First-principles data

| Compound | Symmetry | System | Functional | Remark | Result |
|---|---|---|---|---|---|
| Al2Ga3InN6 | P3m1, trigonal | S_N defect (site 5 of 6), 1 out of 18 | r2SCAN+D3(BJ) | doubtful | total spin moment ms of the cell 0.118 μ_B; largest atomic spin magnetic moment 0.005 μ_B |
| alpha-Ge3N4 | - | V_Ge (q = 0) defect (site 1 of 2), supercell size: 28 atoms | DFT (PBE) | - | total spin moment ms of the cell 4 μ_B; largest atomic spin magnetic moment 0.323 μ_B |
| alpha-BeCl2 | - | Te_Cl defect, with 25% tellurium | r2SCAN+D3(BJ) | - | total spin moment ms of the cell 1 μ_B; largest atomic spin magnetic moment 0.494 μ_B |
| Al5GaAs6 | Cm, monoclinic | Si_As defect (site 2 of 6), 1 out of 18 | DFT (PBE) | doubtful | total spin moment ms of the cell 0.040 μ_B; largest atomic spin magnetic moment 0.004 μ_B |
| MgKAs | Pmmn, orthorhombic | V_K (q = 0) defect, -3% biaxial strain in the (100) plane of the ordered structure, 24-atom supercell | r2SCAN meta-GGA | doubtful: the moment doesn't fit the electron count, so bands are partly filled on this k-mesh | total spin moment ms of the cell 0.777 μ_B; largest atomic spin magnetic moment 0.050 μ_B |
| TiMg7 | P-6m2, hexagonal | Ag_Mg defect (site 1 of 3), 1 out of 21 | BLYP | doubtful | total spin moment ms of the cell 4.644 μ_B |
| ordered In0.5Ga0.5S | R3m, rhombohedral | V_In (q = 0) defect, supercell size: 28 atoms | PBE+D3(BJ) | doubtful | total spin moment ms of the cell 0.259 μ_B; largest atomic spin magnetic moment 0.070 μ_B |
| C | - | As substituting for C in a sheet, 1 in 32 | DFT (PBE) | doubtful | total spin moment ms of the cell 1 μ_B |
| tetrarooseveltite (BiAsO4) | - | V_Bi (q = 0) defect, supercell size: 24 atoms | DFT (PBEsol) | doubtful: the moment doesn't fit the electron count, so bands are partly filled on this k-mesh | total spin moment ms of the cell 1.112 μ_B; largest atomic spin magnetic moment 0.128 μ_B |
| BN | P-6m2, hexagonal | V_B (q = 0) defect (site 2 of 2), supercell size: 36 atoms | DFT-LDA | doubtful: the moment doesn't fit the electron count, so bands are partly filled on this k-mesh | total spin moment ms of the cell 0.741 μ_B; largest atomic spin magnetic moment 0.112 μ_B |
| HfZrTiGeO8 | I-4 | neutral Li interstitial, 24-atom cell | DFT (PBEsol) | doubtful | total spin moment ms of the cell 0.999 μ_B; largest atomic spin magnetic moment 0.385 μ_B |
| Mn2SrO4 | C2/c, monoclinic | Zn_Mn defect (site 1 of 2), 1 out of 8 | DFT (PBE) | doubtful: the moment doesn't fit the electron count, so bands are partly filled on this k-mesh | total spin moment ms of the cell 3.819 μ_B; largest atomic spin magnetic moment 2.917 μ_B |
| Ca2SiCO6 | R32 | Lu substituting for Ca, 1 in 8 | vdW-DF-cx | doubtful | total spin moment ms of the cell 0.011 μ_B; largest atomic spin magnetic moment 0.001 μ_B |
| Al3As2Sb | Imm2, orthorhombic | V_Sb (q = 0) defect, supercell size: 30 atoms | SCAN | - | total spin moment ms of the cell 1 μ_B; largest atomic spin magnetic moment 0.060 μ_B |
| CrSiTe3 | - | Si_Cr (q = 0) defect in a sheet, supercell size: 30 atoms | DFT-LDA | doubtful: the moment doesn't fit the electron count, so bands are partly filled on this k-mesh | total spin moment ms of the cell 14.14 μ_B; largest atomic spin magnetic moment 3.108 μ_B |
| ordered Cd0.5Hg0.5S0.5Se0.5 | P3m1, trigonal | V_Cd (q = 0) defect, supercell size: 36 atoms | r2SCAN meta-GGA | doubtful: the moment doesn't fit the electron count, so bands are partly filled on this k-mesh | total spin moment ms of the cell 0.743 μ_B; largest atomic spin magnetic moment 0.112 μ_B |
| InOBr | Pmmn, orthorhombic | Ge_In defect, 1 out of 8 | PBE+D3(BJ) | doubtful: the moment doesn't fit the electron count, so bands are partly filled on this k-mesh | total spin moment ms of the cell 0.778 μ_B; largest atomic spin magnetic moment 0.162 μ_B |
| dolomite-type MgB2SnO6 | - | Si_B defect, with 25% silicon | DFT (PBE) | doubtful | total spin moment ms of the cell 0.438 μ_B; largest atomic spin magnetic moment 0.170 μ_B |
| ordered Ge0.625Si0.375 | P3m1, trigonal | V_Si (q = 0) defect (site 2 of 3), supercell size: 32 atoms | mBJ | - | total spin moment ms of the cell 0.001 μ_B; largest atomic spin magnetic moment 0.000 μ_B |
| In6PAs3Sb2 | P3m1, trigonal | Cd_In defect (site 1 of 6), 1 out of 18 | HSE06 hybrid DFT | doubtful | total spin moment ms of the cell 0.005 μ_B; largest atomic spin magnetic moment 0.001 μ_B |
| spinel Cr2FeO4 | - | Li_i (q = 0) defect, supercell size: 28 atoms | HSE03 | - | total spin moment ms of the cell 9 μ_B; largest atomic spin magnetic moment 3.141 μ_B |
| WZrBi2O8 | C2, monoclinic | W_Bi (q = 0) defect (site 2 of 2), supercell size: 24 atoms | DFT (PBEsol) | doubtful: the moment doesn't fit the electron count, so bands are partly filled on this k-mesh | total spin moment ms of the cell 1.18 μ_B; largest atomic spin magnetic moment 0.739 μ_B |
| GeSi5 | P2/m, monoclinic | Al_Ge defect, 1 out of 4 | optB86b-vdW | doubtful | total spin moment ms of the cell 0.147 μ_B; largest atomic spin magnetic moment 0.011 μ_B |
| HfGeO4 | Cmmm | Bi substituting for Ge, 1 in 4 | HSE06 hybrid DFT | doubtful | total spin moment ms of the cell 0.000 μ_B; largest atomic spin magnetic moment 0.000 μ_B |
| ordered AlP0.6As0.4 | R3m, rhombohedral | Sn_As defect (site 1 of 2), 1 out of 8 | r2SCAN meta-GGA | doubtful: the moment doesn't fit the electron count, so bands are partly filled on this k-mesh | total spin moment ms of the cell 0.556 μ_B; largest atomic spin magnetic moment 0.081 μ_B |
| MgZnW2O8 | P2 | neutral W vacancy (site 2 of 2), 24-atom cell | DFT-LDA | - | total spin moment ms of the cell 6 μ_B; largest atomic spin magnetic moment 1.197 μ_B |
| Ti2ZrPb3O9 | P4mm, tetragonal | V_O (q = 0) defect (site 6 of 6), supercell size: 30 atoms | PBE+U | doubtful | total spin moment ms of the cell 0.223 μ_B; largest atomic spin magnetic moment 0.638 μ_B |
| K4ZnP2 | R-3m | Ag substituting for Zn, under +3% of biaxial strain in the (0001) plane (on the ordered crystal's own axes), 1 in 4 | AM05 | - | total spin moment ms of the cell 1 μ_B; largest atomic spin magnetic moment 0.136 μ_B |
| PtTiSi | Pnma, orthorhombic | As_Si defect, with 25% arsenic | DFT (PBEsol) | doubtful | total spin moment ms of the cell 0.199 μ_B; largest atomic spin magnetic moment 0.040 μ_B |
| InAlO3 | C2/m | neutral Al vacancy, 30-atom cell | DFT (PBE) | - | total spin moment ms of the cell 3.001 μ_B; largest atomic spin magnetic moment 0.588 μ_B |
| ordered In0.5Ga0.5Te | P-6m2, hexagonal | Cl_Te defect (next to 3 Ga), 1 out of 16 | PBE+D3(BJ) | doubtful | total spin moment ms of the cell 0.102 μ_B; largest atomic spin magnetic moment 0.009 μ_B |
| BaPS3 | P2_1/c, monoclinic | Ge_P defect, with 25% germanium | PBEsol0 | doubtful | total spin moment ms of the cell 1 μ_B |